Bi$_{2}$F$_{4}$S (C2/m, monoclinic) / r2SCAN+rVV10 / bulk modulus B: 72 GPa